DFT results

compound & space group & case & theory & ΔE_f [eV] \\
\hline
Hf1 O6 Sn1 Zn2 & R3 & neutral tin-on-zinc antisite (Sn_Zn) (site 2 of 2), 40-atom supercell, referenced to the pure elements & MACE-MPA-0 (machine-learned potential) & 1.83 \\